r2SCAN+rVV10 run on AlCl3 adsorbed on a bare NiAl(110) slab, coverage 1.08 per nm², intact finished: length of the shortest adsorbate-to-surface Cl-Al bond = 2.45 Å, length of the shortest adsorbate-to-surface Al-Ni bond = 2.32 Å, largest Δd(Al-Cl) on adsorption = 0.187 Å